First-principles data

Formula  Case  Method  Remark  Highest harmonic vibrational wavenumber of the guest in the rigid glass [cm^-1]  2nd highest harmonic frequency of the guest (host atoms fixed) [cm^-1]  3rd highest guest harmonic frequency in the frozen-host approximation [cm^-1]  4th highest guest harmonic frequency in the frozen-host approximation [cm^-1]  5th highest guest harmonic frequency in the frozen-host approximation [cm^-1]
amorphous SiO2 of ordinary density, built by bond switching  one H2 molecule, at one cell's lowest site, centred 3.06 Å from the nearest atom of the undisturbed glass, closest contact H to O 2.77 Å, at rest  r2SCAN+rVV10  the glass is a bond-switching model  4360  240  190  170  130